Computed values

[HSE06 on r²SCAN geometries] a-InGaZnO4, O atom (bonded to 1 Ga and 3 Zn; to 1 Ga and 2 Zn without the defect; 3.69 Å from the defect) at an O vacancy (charge +2; the missing O was bonded to 1 Ga and 2 Zn; nearest metals Zn at 2.6 Å, Zn at 2.8 Å, Zn at 2.9 Å, Ga at 2.9 Å and Ga at 3.5 Å) (remark: such values missed their lab check; a learned potential made the glass): quadrupole coupling C_Q of ¹⁷O = 3.50 MHz